Task: estimate the PBE0-D3(BJ)//ωB97X-D3(BJ) result for the gas-phase reaction SiH(CH<sub>3</sub>)<sub>3</sub> + PH<sub>3</sub> → CH<sub>3</sub>SiH(CH<sub>3</sub>)PH<sub>2</sub> + CH<sub>4</sub> (remark: the same calculation in ωB97M-V missed its lab check on activation energies).
Answer: activation enthalpy at 298 K (from separated reactants, singlet path) 252.5 kJ/mol

Q: What does r2SCAN on PBEsol geometries give for Cr randomly substituted for Ti in TiSi<sub>2</sub> [Fddd, orthorhombic] (36% Ti-site defects, equivalent to 11.9 in every 100 lattice sites, spins initialized ferromagnetically) (remark: this functional tends to overestimate metals' moments)?
A: The density of states at the Fermi level is 0.34 states/(eV atom).

Task: estimate the harmonic transition-state theory on r2SCAN+rVV10//rev-vdW-DF2 result for the reaction Al(CH3CH(CH2)CH3)3Cl* → Al(CH3CH(CH2)CH3)2Cl* + CH3CH(CH2)CH3* on Al/Cu-terminated θ-CuAl2(101) (remark: the same calculation in rev-vdW-DF2 missed its lab check on barriers).
Answer: log10 of the forward rate constant in s⁻¹ (200 °C) 10.2, log10 of the forward rate constant in s⁻¹ (300 °C) 10.5, log10 of the forward rate constant in s⁻¹ (400 °C) 10.8 and log10 of the backward rate constant in s⁻¹ (300 °C, per site at unit coverages) 0.9

Q: What does PBEsol on HSE06 geometries give for zirconium-site lanthanum next to hafnium-site tungsten in HfZrO<sub>4</sub> [Pc, monoclinic] (polar orthorhombic phase, Hf and Zr in alternate (001) planes, charge -3, spin 1, about C1 symmetry, nucleus: Zr with 7 O at 2.06 to 2.22 Å, 3.46 Å from the atom with the most spin) (remark: hardly checked against measurements for such a metal; the isotropic part is numerically unsure by about 3 MHz; the isotropic part lacks core polarization)?
A: The isotropic ⁹¹Zr hyperfine coupling a is -8.95 MHz.

Task: estimate the HISS result for indium-site magnesium next to an indium-site vacancy in bixbyite In<sub>2</sub>O<sub>3</sub> (first In site 6-coordinate by O, mean 2.18 Å, second In site 6-coordinate by O, mean 2.19 Å, spin-only moments 2 μB (charge 0) and 1 μB (charge -1)) (remark: the host also self-traps holes; such values missed their lab check).
Answer: vertical emission energy if radiative (hole capture at charge -1) 0.44 eV

Q: What does HSE06 on r2SCAN geometries give for an O atom (bonded to 4 Zn; 3.66 Å from the defect) at an O vacancy with one H 2.3 Å away (charge -1; as H on metal; the missing O was bonded to 1 Ga and 3 Zn; the metals nearest to the vacant site are Zn at 1.3 Å, Ga at 1.5 Å, Zn at 2.0 Å, Zn at 2.4 Å and Zn at 3.5 Å) in amorphous Ga-Zn-O with Ga:Zn = 1:5 (remark: such values missed their lab check; a learned potential made the glass; metals trap two of the electrons, and in HSE06 such forms are almost never as stable as charge +1)?
A: The quadrupole coupling C_Q of ¹⁷O is 2.43 MHz.

Task: estimate the detailed balance with unit sticking on RPBE//rev-vdW-DF2 result for Al(CH3)3 adsorbed on Pt(111) (remark: the same calculation in rev-vdW-DF2 missed its lab check on binding energies; a bond is so stretched that an adsorbate may be little more than its pieces).
Answer: log10 of the desorption rate constant in s⁻¹ (200 °C) 5.5, log10 of the desorption rate constant in s⁻¹ (300 °C) 7.7 and log10 of the desorption rate constant in s⁻¹ (400 °C) 9.3

Task: estimate the RPBE//r2SCAN+rVV10 result for the removal of one surface atom as RuBr3(g) on clean Ru(10-10) surface after uptake of 4.4 Br atoms/nm² (periodic surface cell, 0.92 nm² in area) (remark: not checked against measurements; an upper bound; its electronic state is in doubt; r2SCAN+rVV10's magnetism here may be an artefact).
Answer: removal energy (at the easiest site found, with any ligands taken from the surface) 7.35 eV

Q: What does LAK on r2SCAN geometries give for a metal with a share of the trapped electrons at an O vacancy holding one H (charge -1; with two electrons trapped on metals) in amorphous InGaZnO4 of low density (5.24 g/cm³) (remark: such values missed their lab check; a learned potential made the glass; some sites may ionize in a larger cell; most sites are probably less stable than at charge +1)?
A: The size of the quadrupole coupling C_Q of ⁶⁷Zn (mean over 11 sites where that is Zn) is 21.6 MHz, the size of the quadrupole coupling C_Q of ⁶⁷Zn (lowest of 11 sites where that is Zn) is 9.1 MHz, the size of the quadrupole coupling C_Q of ⁶⁷Zn (highest of 11 sites where that is Zn) is 47.0 MHz, the scatter (1σ) of the size of the quadrupole coupling C_Q of ⁶⁷Zn (over 11 sites where that is Zn) is 11.2 MHz, the size of the quadrupole coupling C_Q of ⁶⁷Zn (mean over the 3 sites where it's bonded to 2 O and 1 H) is 27.0 MHz and the size of the quadrupole coupling C_Q of ⁶⁷Zn (mean over the 7 sites where it's bonded to 3 O) is 15.7 MHz.

Q: What does HSE06 on r2SCAN geometries give for substitutional Ti on the Ga site at a pure-edge threading dislocation (b = a) in GaN [P6<sub>3</sub>mc, hexagonal] (Burgers vector 1/3⟨11-20⟩, line along [0001], glide plane (1-100), core structure: 8 ring, one defect per 10.4 Å of line) (remark: the same calculation in r2SCAN missed its lab check in Si; the clean core has a lower form, which was corrected for; the core shifts or is rebuilt, so it depends on the defects' spacing)?
A: The binding energy to the dislocation (positive if they attract, charge +1) is 0.89 eV.

Q: What does HSE06 at r2SCAN's lattice give for Na on Mg's site next to interstitial H in MgO [Fm-3m] (charge 0, Cs symmetry, local vibrational mode: the 3rd highest of 3, a bend or wag of H across its bond to O)?
A: The harmonic wavenumber is 920 cm-1.

Q: What does optB88-vdW//rev-vdW-DF2 give for the Si<sub>3</sub>H<sub>8</sub>* → SiH<sub>3</sub>SiHSiH<sub>3</sub>* + H* step on Co/Si-terminated CoSi(100) carrying 2.6 preadsorbed acetylacetonate (acac) ligands per nm² (1.56 nm² cell, acac: acetylacetonate) (remark: the same calculation in rev-vdW-DF2 missed its lab check on clean surfaces' barriers; the clean surface's cell may differ in width; the clean surface's value is doubtful)?
A: The energy of the transition state less that on the clean surface, both relative to the gas is 1.70 eV.

Task: estimate the r2SCAN meta-GGA result for an O atom (bonded to 3 In; 2.92 Å from the defect) at an O vacancy holding one H (charge -1; as H on metal; the missing O was bonded to 3 In and 1 Ga; nearest metals Ga at 1.8 Å, In at 2.2 Å, In at 2.4 Å, In at 2.5 Å and Ga at 3.4 Å) in amorphous mixed oxide of indium, gallium and zinc in the atomic proportions 2:1:2 (remark: not checked against measurements; a learned potential made the glass; it may ionize in a larger cell; metals trap two of the electrons, and in HSE06 such forms are almost never as stable as charge +1; without the cell's charged background, about 0.2 eV higher per unit of positive charge; with the core hole its sign may differ).
Answer: initial-state O 1s binding-energy shift (relative to its element's mean in the defect-free film) -0.11 eV and initial-state O 1s binding-energy shift (relative to the same atom without the defect) 0.05 eV

Q: What does r2SCAN+rVV10 on rev-vdW-DF2 geometries give for an ordered monolayer of the alcohol C10H5F17O (R-OH → RO* + H*, R = 1H,1H,2H,2H-perfluorodecyl, H* on a surface anion) on uncovered (0001) surface of the hexagonal phase of La<sub>2</sub>O<sub>3</sub> (molecular coverage 3.74 nm⁻², 2 per periodic cell) (remark: not checked against measurements; includes a rearrangement of the surface)?
A: The reaction energy per molecule (from the uncoated surface and the gas, negative if favourable) is -2.21 eV.

Q: What does ωB97M-V//r2SCAN+rVV10 give for F<sub>2</sub> on aminated m-HfO<sub>2</sub>(001) (3.8 bridging NH<sub>2</sub> and 3.8 bridging OH per nm²) (coverage 0.95 per nm², reacted: split into F (on N) and F (on Hf), 1 F-F bond opened) (remark: not checked against measurements; the surface is metastable, as it has a lower form; other products may be lower)?
A: The reactive adsorption energy from the gas (negative if exothermic) is -4.64 eV.

Q: What does harmonic transition-state theory on RPBE//rev-vdW-DF2 give for the N(CH<sub>3</sub>)<sub>2</sub>-elimination step of adsorbed Mo((CH<sub>3</sub>)<sub>3</sub>CN)2(N(CH<sub>3</sub>)<sub>2</sub>)2 on Mo(110) at an Zn areal density of 14.3 nm⁻², yielding Mo((CH<sub>3</sub>)<sub>3</sub>CN)2(N(CH<sub>3</sub>)<sub>2</sub>)* and N(CH<sub>3</sub>)<sub>2</sub>* (slab area 1.75 × 10⁻¹⁴ cm² per cell) (remark: DFT didn't follow the whole path; may be too fast, as any rise to the separated fragments isn't counted)?
A: The log10 of the reaction probability per collision from the gas (300 °C) is -27.6.

Q: What does rev-vdW-DF2//r2SCAN+rVV10 give for the etch step (*N)SiF3 + HF(g) + H2O(g) → *NH + H2O(g) + SiF4(g) (HF breaking the last Si-N back bond, with H2O as the proton's relay; once the site has reacted with 2 HF) on β-Si3N4(0001) with 6.0 F and 6.0 NH per nm² (1.50 nm² cell) (remark: r2SCAN+rVV10 missed its lab check on barriers)?
A: The activation barrier (from the adsorbed state) is 1.15 eV, the transition-state energy (relative to the separated reactants) is 0.17 eV and the reverse barrier (from the adsorbed products) is 1.63 eV.

Q: What does r2SCAN meta-GGA give for O diffusion along the Σ13 (510)[001] symmetric tilt grain boundary in bcc W (remark: this method missed its lab check)?
A: The energy of the substitutional O above the most stable state of O there is 2.00 eV and the energy of the interstitial O above the most stable state of O there is 0.00 eV.

Q: What does HSE06 hybrid DFT give for a Ga vacancy near the interface of SiO<sub>2</sub> on the polar faces of Al<sub>0.25</sub>Ga<sub>0.75</sub>N (site 5.8 Å inside Al<sub>0.25</sub>Ga<sub>0.75</sub>N from interface 1, where the metal face (0001) of Al<sub>0.25</sub>Ga<sub>0.75</sub>N meets SiO<sub>2</sub>, with 4 N nearest neighbours) (remark: one site in one model; this method missed its lab check)?
A: The transition level above valence band of Al0.25Ga0.75N (0/-1) is 1.51 eV, the transition level below conduction band of Al0.25Ga0.75N (0/-1) is 2.21 eV, the transition level above valence band of amorphous SiO2 (0/-1) is 2.40 eV and the transition level below conduction band of amorphous SiO2 (0/-1) is 5.07 eV.

Task: estimate the HSE06 on r2SCAN geometries result for an In atom (neighbours O at 2.07, 2.07, 2.16, 2.18 and 2.26 Å; nearest metal Ga at 2.89 Å; 5.34 Å from the defect) at an O vacancy holding one H (charge 0; as H on metal; the missing O was bonded to 2 Ga and 1 Zn; nearest metals Ga at 2.0 Å, Zn at 2.0 Å, Ga at 2.1 Å, Ga at 3.4 Å and Zn at 3.9 Å) in amorphous mixed oxide of indium, gallium and zinc in the atomic proportions 1:3:2 (remark: not checked against measurements; a learned potential made the glass; this method's Ga and In couplings were 30 to 70% too small in two measured radicals; the isotropic part lacks core polarization; this form is never the stable one in HSE06).
Answer: isotropic ¹¹⁵In hyperfine coupling 65.0 MHz, principal ¹¹⁵In hyperfine value (smallest in size) 63.6 MHz, principal ¹¹⁵In hyperfine value (middle in size) 64.3 MHz and principal ¹¹⁵In hyperfine value (largest in size) 67.1 MHz

Task: estimate the rev-vdW-DF2 result for the dissociation of adsorbed SiHCl<sub>3</sub> into adsorbed SiCl<sub>3</sub> and adsorbed H on the Si-terminated (011) surface of IrSi (b < a < c setting) precovered with 19.1 Ir per nm² (slab area 1.57 × 10⁻¹⁴ cm² per cell) (remark: further bonds break past the saddle).
Answer: Si-H distance in the transition state (breaking bond) 1.55 Å, magnitude of the transition state's imaginary frequency (rigid slab) 65 cm-1, net Bader charge on the adsorbate in the transition state 0.08 e and zero-point correction to the forward barrier -0.04 eV

Task: estimate the r2SCAN meta-GGA result for the 9 non-hydroxyl O atoms (those within 4 Å of the defect) at interstitial H (charge +1; as a hydroxyl; nearest metals Zn at 2.4 Å, In at 2.5 Å, In at 2.6 Å, In at 2.7 Å and Zn at 2.8 Å) in amorphous In-Zn oxide (In:Zn = 2:1) (remark: not checked against measurements; a learned potential made the glass; without the cell's charged background, about 0.2 eV higher per unit of positive charge).
Answer: mean initial-state O 1s binding-energy shift (relative to the same atoms without the defect) 0.14 eV

Task: estimate the ωB97M-V/SMD//B3LYP-D4 result for the aqueous cleavage of the Si-Si bond of Si(OH)3-SiF3 (a cluster model of silicon) by HF2⁻ (3 further explicit waters, etchant at 1 mol/L, associative path) (remark: this method missed its lab check).
Answer: Gibbs energy of the product complex relative to the separated reactants (25 °C) -118.8 kJ/mol

Q: What does r2SCAN on HSE06 geometries give for C on O's site next to Hf on Al's site in α-Al2O3 [R-3c] (charge 0, spin 1/2, about C1 symmetry)?
A: The net spin on all the Al atoms is 0.02 electrons, the net spin on all the C atoms is 0.74 electrons, the net spin on all the Hf atoms is 0.07 electrons and the net spin on all the O atoms is 0.17 electrons.